Computed values

LaPt$_{2}$Si$_{2}$(201) slab [P4/nmm] by r²SCAN => workfunction 3.37 eV
BiSc4Te3 [Cmmm] by r²SCAN+rVV10 => shear modulus μ 36 GPa, E 91 GPa